Computed values

1. wurtzite aluminum nitride, N vacancy neighboring Si substituting for Al, charge 0, C3v symmetry: RPBE at r²SCAN's lattice interatomic distance d_Si–N from the defect Si, averaged over 3 adjacent N atoms 1.834 Å